DFT results

According to r2SCAN meta-GGA, BaCo12Si6 (R-3m) (no spin) has a bulk modulus of 145 GPa.
According to r²SCAN+U, CaNi2F6 (P-31m) has a bulk modulus of 88 GPa.
At the r2SCAN meta-GGA level, Ga2 Ir1 O6 (P4₂/mnm) shows a bulk modulus of 229 GPa.
At the r2SCAN meta-GGA level, Fe1 Ge1 Ti1 (P6̄2m) shows a bulk modulus of 144 GPa.
According to r2SCAN meta-GGA, Mn4As3 (C2/m) has a bulk modulus of 66 GPa.
At the r2SCAN meta-GGA level, N2 O1 Zr2 (C2/m) shows a bulk modulus of 221 GPa.
At the r2SCAN meta-GGA level, ilmenite NiTiO3 (R-3) shows a bulk modulus of 202 GPa.
At the r2SCAN meta-GGA level, Co1 Rh1 (P4/mmm) shows a bulk modulus of 224 GPa.